First-principles data

Calculations on Rb2NaSbCl6 (Fm-3m) with r2SCAN+rVV10 yield a ΔE(VB1–VB2) of 1.28 eV.